Calculated properties

At the DFT-r2SCAN level, hexagonal AlCaBa in P63/mmc shows a volume of 35.7 Å3/atom. According to DFT-HSE06, tetragonal SnIn2ZnSb4 in I-42m has a calculated bandgap of 0.41 eV. At the r2SCAN+rVV10 level, triclinic RuNaO2 in P-1 (non-spin-polarized) shows a calculated density of 6.18 g cm⁻³ and an energy of cohesion of 4.75 eV/atom. At the r2SCAN+rVV10 level, cubic sodium hexabromorhenate(IV) in Fm-3m shows a calculated density of 4.50 g cm⁻³ and an energy of cohesion of 3.07 eV/atom. According to DFT-HSE06, trigonal Hf2LaCsS6 in P-31m has a calculated minimum direct band gap of 3.18 eV. According to DFT-PBE, cubic In2Au3PtDy2 in Pn-3m has a volume of 21.0 Å3/atom. According to DFT-r2SCAN, tetragonal Zn2Rh2KB in P4/mmm has a shear modulus μ of 57 GPa and a Young's modulus E of 137 GPa. At the DFT-HSE06 level, LuCl3 in P63/mmc shows a calculated minimum direct band gap of 5.88 eV. According to r2SCAN+U, with Gd³⁺ and U = 5 eV, rhombohedral GdN3H6 in R-3c (U: 5, valence: 3) has a position of the highest occupied 4f level (r2SCAN+U) of -5.6 eV and a position of the lowest unoccupied 4f level (r2SCAN+U) of 6.2 eV. According to DFT-PBE, gamma-Ni3Mo has a shear modulus μ of 90.9 GPa and a Young's modulus E of 241 GPa. According to DFT-r2SCAN, GdFeNi4 in P-6m2 has a calculated density of 9.02 g cm⁻³, an energy relative to the most stable decomposition products of 41 meV per atom, an energy of cohesion of 4.76 eV/atom and a DOS(EF) of 0.72 per eV per atom. At the DFT-HSE06 level, cubic lutetium stannate in Fd-3m shows a calculated bandgap of 4.46 eV.